Computed values

RPBE on r2SCAN geometries predicts that the recoil ejection of HfF from the surface of fluorinated monoclinic HfO2(001) with 7.6 bridging F per nm², then modified by replacing O with 2 F at 5.7 per nm² (outward normal recoil of the whole HfF group, 2 Hf-O and 5 Hf-F bonds to the surface, Hf 1.61 Å below the highest atom, 1.06 nm² cell at 0 K) (remark: not checked against measurements) has a single-point removal energy of neutral HfF with no geometry optimization of 18.40 eV.
ωB97M-V//ωB97X-D3(BJ) predicts that the gas-phase dissociative ionization e⁻ + Fe(CO)3(thf) → Fe(CO)2(thf)⁺ + CO + 2 e⁻ (thf: tetrahydrofuran) (remark: not checked against measurements; far from the other functionals) has a thermodynamic threshold energy at 0 K of 6.74 eV.
r2SCAN+rVV10//rev-vdW-DF2 predicts that the sublimation 1/2 Al2(C8H15N2)2(Et)4(s) → AlC12H25N2(g) (C8H15N2 has SMILES CCC(C)N=C1CCC[N-]1) (molecular crystal, space group P21/c, 2 formula units per primitive cell) (remark: the same calculation in rev-vdW-DF2 missed its lab check on differences between like compounds) has a molar sublimation enthalpy Δ_subH_m(298 K) of 140.4 kJ mol⁻¹.
HSE06 on r2SCAN geometries gives an O atom (bonded to 3 Zn; 1.72 Å from the defect) at interstitial H (charge +1; as a hydroxyl; nearest metals Ga at 2.4 Å, Zn at 2.4 Å, Zn at 2.5 Å, Zn at 2.9 Å and Zn at 3.0 Å) in amorphous gallium zinc oxide with an atomic Ga:Zn ratio of 1:2 (remark: such values missed their lab check; a learned potential made the glass; includes a lasting rearrangement of the glass) a ¹⁷O NMR quadrupolar coupling parameter C_Q of 3.03 MHz.
r²SCAN gives an O atom (bonded to 1 In and 3 Zn; 3.13 Å from the defect) at an O vacancy (charge 0; the missing O was bonded to 1 In and 3 Zn; nearest metals Zn at 1.5 Å, Zn at 2.0 Å, Zn at 2.4 Å, In at 2.5 Å and Zn at 3.1 Å) in amorphous indium zinc oxide with an atomic In:Zn ratio of 1:5 (remark: not checked against measurements; a learned potential made the glass; with the core hole its sign may differ) an O 1s binding energy shift in the initial-state approximation, relative to the O mean in the pristine film of 0.23 eV and an initial-state O 1s core-level binding energy shift relative to the same atom in the defect-free structure of 0.14 eV.
HSE06 predicts that O_i near the a-HfO2/a-In2O3 interface (a-HfO2, 0.0 Å from interface 1, neighbours 1 Hf + 2 O at q = +2, 2 Hf + 1 In at q = -2) (remark: one site in one model; this method missed its lab check) has an isotropic 17O hyperfine splitting constant of the atom bearing the most spin density, in the +1 charge state of -46.6 MHz.
r2SCAN+rVV10 gives a free-standing (001) slab of antipolar orthorhombic (Pbca) ZrO2 with 6 cation layers (hkl with respect to a = 10.1 Å, b = 5.3 Å, c = 5.1 Å, bare surfaces, 1 Ge on Zr sites per 53 Å² supercell, dopants in cation layer 2 from the surface) (remark: not checked against measurements; the k-mesh can miss a band edge) a depth of the valence band maximum below the vacuum level of the face near the dopants of 7.65 eV, an IE (face away from the dopants) of 6.68 eV, a depth of the conduction band minimum below the vacuum level of the face near the dopants of 4.07 eV, a surface electron affinity on the side of the slab furthest from the dopant atoms of 3.11 eV and a calculated Eg (counting any surface states) of 3.58 eV.
transition-state theory with Eckart tunneling on r2SCAN-D4//ωB97X-D3(BJ) gives the gas-phase ligand exchange Nb(N(CH3)2)5 + Si2H6 → NbH(N(CH3)2)4 + CH3N(CH3)SiH2SiH3 (remark: not checked against measurements) a log10 rate constant (cm3 molecule-1 s-1, 100 °C, high-P limit) of -24.0, a log10 rate constant (cm3 molecule-1 s-1, 200 °C, high-P limit) of -22.4, a log10 rate constant (cm3 molecule-1 s-1, 300 °C, high-P limit) of -21.3 and a log10 rate constant (cm3 molecule-1 s-1, 400 °C, high-P limit) of -20.5.
r2SCAN+rVV10 gives Ge(110), with one H on each top Ge atom, after adsorbing 1.5 HCl per nm² (1.36 nm² cell) (remark: a rebuilt layer, which a real surface needn't reach; this method missed its lab check on level shifts) a ΔV_vac relative to the unmodified surface, referenced to the bulk-like potential in the slab interior of 0.44 eV.
RPBE on rescaled rev-vdW-DF2 geometries predicts that TiN(100) with one N at 2.1 Å depth replaced by Co (remark: the same calculation in rev-vdW-DF2 missed its lab check on pure metals; a lower state may have been missed; a lower magnetic state may have been missed; reference state: a lower magnetic state may have been missed) has a segregation energy E_seg with respect to the same type of site at a depth of 4.3 Å (negative if this site is favoured) of -0.04 eV.
harmonic transition-state theory on RPBE//rev-vdW-DF2 gives the reaction ZrCp2Cl2* + Al(C2H5)2* → ZrCp2Cl* + Al(C2H5)2Cl* on Al-terminated D023-ZrAl3(110) (remark: only an estimate, as no saddle converged; a reactant or product has no intact minimum) a log10 of the site-normalized backward rate constant in s⁻¹ at unit coverages, 300 °C of 3.3.
r2SCAN ΔSCF on HSE06 geometries gives an O atom (bonded to 3 Al at 1.71 to 1.86 Å; 5.0 Å from the defect's centre; 5.1 Å into the amorphous Al2O3 from the interface at the Ga face (0001) of Al0.25Ga0.75N) at an O vacancy (charge 0; 3.6 Å into the amorphous Al2O3 from the interface at the Ga face (0001) of Al0.25Ga0.75N) in a stack of Al2O3/Al0.25Ga0.75N(0001) (remark: atoms' shifts narrowly missed their lab check; one small model of the interface; the glass has partly ordered) an O 1s core-level shift (CLS) referenced to the same atom in the defect-free cell of -0.02 eV.